DFT results

formula & symmetry & case & theory & remark & result \\
\hline
Ru (0001), bare & - & HfCl4 adsorbed on a full inhibitor layer of diethyl sulfide (bound by Et2S → C2H5S* + C2H5*; 2.5 per nm²), less one molecule per cell,, lateral cell area: 1.57 nm² & transition-state theory on optB88-vdW//r2SCAN+rVV10 & not checked against measurements; with estimated vibrations & Arrhenius E$_a$ for molecular desorption at 250 °C 2.47 eV; log10[k$_{des}$,mol (s⁻¹)] at 150 °C -11.8; log10[k$_{des}$,mol (s⁻¹)] at 250 °C -6.2; log10[k$_{des}$,mol (s⁻¹)] at 350 °C -2.4 \\
breaking of the Si-O bond in a cluster model of SiO$_2$, SiF$_3$-OSiH$_3$, by HF with H$_3$O⁺ participation in the aqueous phase & - & microsolvated by 3 additional H2O, c(preassociated etchant) = 1 mol/L, associative path & LC-ωPBE-D3(BJ)/SMD//B3LYP-D4 & this method missed its lab check & Gibbs free energy barrier at 25 °C (largest rise from the reactants or any preceding minimum) 55.2 kJ/mol; log10 of the Eyring rate constant per bond (s⁻¹) at 25 °C and 1 M preassociated etchant 3.1 \\
bismuth-doped Si$_3$Ge (P-4m2) with [Bi_Si] = 1.5×10²¹ cm⁻³ (4.17% of that sublattice) & - & ordered alloy, periodic array of neutral dopants, site beside 2 Si and 2 Ge, at the undoped r2SCAN lattice, site symmetry mm2, no spin-orbit coupling & HSE06 on r2SCAN geometries & not checked against measurements; another form is close in energy, and other methods may prefer it & electron Fermi energy (E$_F$ − E$_c$) from the unperturbed host band structure at the same carrier concentration 0.540 eV; DOS at the Fermi level in the rigid-band approximation (undoped host, same electron density) 6.8e+21 per eV per cm³ \\
gaseous CoHF⁻ & - & triplet, anion of: fluorohydridocobalt & ωB97X-D3(BJ) & - & harmonic wavenumber of normal mode 1 of 4 in order of increasing frequency 423 cm-1; harmonic wavenumber of normal mode 2 of 4 in order of increasing frequency 424 cm-1; harmonic wavenumber of normal mode 3 of 4 in order of increasing frequency 506 cm-1; harmonic wavenumber of normal mode 4 of 4 in order of increasing frequency 1624 cm-1 \\
a single Cu adatom at an A step (with a square microfacet) of Co(0001) & - & - & transition-state theory on RPBE & the same calculation in r2SCAN+rVV10 missed its lab check on barriers & interlayer mass-transport rate per path, hopping mechanism, downward, at 25 °C 46000 s⁻¹; interlayer mass-transport rate per path, hopping mechanism, downward, at 100 °C 1.5e+06 s⁻¹; interlayer mass-transport rate per path, hopping mechanism, downward, at 250 °C 8e+07 s⁻¹; interlayer mass-transport rate per path, hopping mechanism, downward, at 400 °C 7.2e+08 s⁻¹ \\
Rh6 supported on trimethylsilylated α-cristobalite SiO$_2$(101) with OSiMe3 and OH surface densities of 2.4 and 2.4 nm⁻², respectively & - & most stable cluster geometry obtained, surface reaction not included & HSE06+D3(BJ)//r2SCAN+rVV10 & the same calculation in r2SCAN+rVV10 missed its lab check; an atom lies within the surface; may include a change of the surface itself; includes the cost of raising sunken adatoms to the surface; rests on an intact structure that is metastable against reacting with the surface & −E$_{form}$ per atom of the adsorbed cluster, relative to isolated adatoms (positive = stable) 1.20 eV \\
OH- and NH-terminated β-Si$_3$N$_4$(0001) (6.0 OH/nm², 6.0 NH/nm²) & - & RuO4 adsorbed, lateral cell area: 1.50 nm² & r2SCAN+rVV10 & not checked against measurements; the slab has a lower form & molecular E$_{ads}$, negative for exothermic adsorption -0.49 eV \\
amorphous InGaZnO4 (cooled at 270 K/ps) & - & O atom (of a hydroxyl; neighbours Zn at 1.98 Å (which has 4 O), Zn at 1.99 Å (5 O), In at 2.13 Å (5 O); H at 1.030 Å; 1.03 Å from the defect) at interstitial H (charge +1; as a hydroxyl; nearest metals Zn at 2.4 Å, Zn at 2.5 Å, Zn at 2.6 Å, Ga at 2.6 Å and In at 2.6 Å), 1 eV broadening, energy scale calibrated to ZnO's measured peak & r2SCAN with half a core hole & such values missed their lab check; a learned potential made the glass & O K-edge onset energy (σ = 0.25 Mb) 533.24 eV; O K-edge XAS intensity-weighted average energy (IWAE, 528–548 eV) 540.65 eV; energy position of peak 1 of 2 in the O K-edge X-ray absorption near-edge structure 537.1 eV; E$_{peak}$ (O K-edge XAS, 2nd of 2 peaks) 542.0 eV \\
Cu (111), bare & - & reaction [C2H5O]* + Hf(MeCp)2Me(OMe) → Me* + [C2H5O]Hf(MeCp)2(OMe) (Hf(MeCp)2Me(OMe) = methoxo(methyl)bis(methylcyclopentadienyl)hafnium) at a full inhibitor layer of ethanol (bound by EtOH → C2H5O* + ½ H2; 4.7 per nm²), lateral cell area: 1.48 nm² & optB88-vdW//r2SCAN+rVV10 & not checked against measurements; the separated products may be too high & reaction energy including product desorption, relative to the separated reactants -0.25 eV \\
clean GaAs(110) surface & - & etch step HCl(g) → Cl (on 1 Ga) + H (on 1 As) (HCl splitting its H-Cl bond, starting over Ga and As), periodic slab with a lateral area of 1.35 nm² & RPBE//r2SCAN+rVV10 & not checked against measurements & E$_{ads}$ = E(surface + reactant) − E(surface) − E(reactant) 0.10 eV; E$_{rxn}$ (product minus isolated reactants) -0.73 eV \\
GaSb-I & - & Si interstitial & HSE06 & - & nearest-neighbor Si-Ga distance (charge state +1) 2.64 Å; nearest-neighbor Si-Ga distance (charge state 0) 2.52 Å \\
rutile SnO$_2$ & P4$_2$/mnm, #136 & oxygen divacancy, most favourable atomic arrangement for each defect charge & DD-r2SCAN & not checked against measurements & lowest principal elastic dipole moment at charge +2 and E$_F$ = E$_v$ (positive sign: defect expands the lattice) -7.5 eV; median eigenvalue of P$_{ij}$ for q = +2 and E$_F$ = E$_v$ (positive = lattice expansion) -1.7 eV; highest elastic dipole principal value for the defect with charge +2, Fermi level at the top of the valence band (expansion positive) 11.1 eV \\